First-principles data

r²SCAN gives MnNi4Si (C2/m) (remark: metallic, and in good metals electrons carry most of the heat) a B/G ratio of 2.54, a longitudinal wave velocity of 6.17 km s⁻¹, a speed of sound (transverse waves) of 3.13 km s⁻¹, an average sound velocity of 3.51 km s⁻¹, a characteristic Debye temperature Θ of 471 K and a lower limit of lattice thermal conductivity of 1.4 W/(m K).